Compound & Symmetry & Case & experimental value & Theory & Remark & Result \\
\hline
Be₃SSe₃Zn & Pmn2₁, No. 31 & - & - & r²SCAN+rVV10 & - & E_f -0.95 eV/atom \\
As₂CaNi₄ & P4₂/mnm, No. 136 & - & - & DFT (r2SCAN) & - & net magnetization 0.00 μB per atom \\
Li2HgSnTe4 & I-42m & interstitial Cu & - & r²SCAN+rVV10 & with one Li atom pushed out of its site & change in cell volume induced by one extra copper atom 6.5 Å^3 \\
copper(II) hydrogen sulfate & P1̄, No. 2 & - & - & r²SCAN+U+rVV10 & - & atomic volume 10.6 Å³/atom \\
Mn3AlI7 & R-3 & - & - & r²SCAN+U+rVV10 & - & max. atomic moment 4.62 μB; volume magnetization μ0M 0.00 T; FM stabilisation energy against the most favourable competing order -1 meV per magnetic atom \\
S₂Sb₂Se & P2₁/m, No. 11 & - & - & r²SCAN+rVV10 & - & E_f -0.28 eV/atom \\
BiFH₂O₂ & Pmmn, No. 59 & - & - & the RPA on parting layers (on PBEsol's orbitals, with r²SCAN+D4's spacing and relaxation) & - & exfoliation energy in the random phase approximation 32.7 meV Å⁻² \\
BaMg3ZnTe5 & P213 & - & - & r²SCAN+rVV10 & - & theoretical density 4.50 g/cm3; cohesive energy Ec 3.27 eV/atom \\
C₆ScZr₅ & C2/m, No. 12 & - & - & DFT (r2SCAN) & - & atomic volume 13.0 Å³/atom \\
InVO2F4 & P2/c & - & - & r²SCAN+rVV10 & - & rigidity modulus 29 GPa; Young's modulus E 69 GPa \\
AlCu₄ & P2₁3, No. 198 & - & - & DFT (r2SCAN) & - & theoretical density 7.66 g/cm3; signed distance to the hull of all other phases (positive above) 39 meV per atom; cohesive energy Ec 3.96 eV/atom; Fermi-level density of states 0.26 per eV per atom \\
AlO₆Pd₂(121) surface & Pbcn, No. 60 & - & - & DFT (r2SCAN) & - & surface formation energy 1.46 J/m^2 \\
BeCdTe₂ & Pna2₁, No. 33 & - & - & r²SCAN+rVV10 & - & theoretical density 5.63 g/cm3; signed distance to the hull of all other phases (positive above) 18 meV per atom; cohesive energy Ec 3.03 eV/atom \\
Ba₄Na₂O₅(0001) surface & R3̄m, No. 166 & - & - & r²SCAN+rVV10 & - & ionization potential (semilocal DFT) 2.67 eV; electron affinity (semilocal DFT) -0.54 eV \\
AgAuSc2O4 & P2/c & - & - & r²SCAN+rVV10 & - & theoretical density 6.98 g/cm3; signed distance to the hull of all other phases (positive above) 10 meV per atom; cohesive energy Ec 5.86 eV/atom \\
Ba3HgSnSe2S2F4 & C2221 & - & - & hybrid DFT (HSE06) & - & computed Eg^dir 2.50 eV; computed band gap including spin-orbit coupling 2.40 eV \\
Pt₂Sc & I4₁/amd, No. 141 & - & - & DFT (r2SCAN) & - & E_f -1.22 eV/atom \\
bismuth orthoborate & R3̄c, No. 167 & - & - & HSE06 with spin-orbit coupling & - & difference between the direct and fundamental band gaps (HSE06+SOC) 0.00 eV; HSE06 band gap reduction due to spin-orbit coupling 0.73 eV \\
Hf₃Lu₄S₁₂ & C2/m, No. 12 & element: S & - & r²SCAN+D4 & - & surface sulfur vacancy formation energy 4.31 eV \\
As₂Se₄Si(120) surface & P4₂/m, No. 84 & - & - & r²SCAN+rVV10 & - & surface formation energy 0.34 J/m^2 \\
S₅Sc₇Si & Cmcm, No. 63 & - & - & DFT (r2SCAN) & - & theoretical density 3.48 g/cm3; signed distance to the hull of all other phases (positive above) 15 meV per atom; cohesive energy Ec 5.45 eV/atom; Fermi-level density of states 0.63 per eV per atom \\
HHoI₂ & P6₃/mmc, No. 194 & - & - & r²SCAN+rVV10 & 4f levels left out & computed bandgap energy 3.20 eV \\
As₁₅CuGa₁₅I(100) surface & Cm, No. 8 & - & - & DFT (r2SCAN) & - & surface formation energy 0.51 J/m^2 \\
ordered Mg₂Ge₀.₇₅Si₀.₂₅O₄ & P4̄m2, No. 115 & H interstitial (Hᵢ) & - & DFT (r2SCAN) & - & E_bind (single H interstitial) -2.51 eV; change in cell volume induced by one extra hydrogen atom 13.5 Å^3; difference in total cell magnetic moment (with minus without one interstitial H atom) 1 μB \\
Ca2RuCl6 & C2/m & - & - & r²SCAN+rVV10 & - & E_f -2.02 eV/atom \\
Gd₁₀Lu₃O₂₄Sc₃ & R3̄, No. 148 & - & - & DFT (r2SCAN) & - & theoretical density 7.41 g/cm3; signed distance to the hull of all other phases (positive above) 39 meV per atom; cohesive energy Ec 7.08 eV/atom \\
yttrium arsenate & Cmcm, No. 63 & - & - & a search for surface states (r²SCAN) & may differ on a face or cut of like energy & semilocal-DFT surface bandgap 4.41 eV \\
FGdO₁₅Zr₇ & P1, No. 1 & - & - & PBE0 & - & computed bandgap energy 6.12 eV \\
FeKO₈Si₃ & P3, No. 143 & - & - & r²SCAN+U & - & max. atomic moment 3.78 μB; volume magnetization μ0M 0.00 T; FM stabilisation energy against the most favourable competing order -3 meV per magnetic atom \\
AgBeNaS₄Si & I4̄, No. 82 & - & - & DFT (r2SCAN) & - & rigidity modulus 21 GPa; Young's modulus E 57 GPa \\
calcium peroxide & P4₂/mnm, No. 136 & - & CaO2 (I4/mmm): density = 3.23 g/cm³ & DFT (r2SCAN) & - & theoretical density 3.09 g/cm3; signed distance to the hull of all other phases (positive above) 143 meV per atom; cohesive energy Ec 4.61 eV/atom \\
NaLi3Cd2In4S10 & P21 & - & - & r²SCAN+rVV10 & - & E_f -1.04 eV/atom \\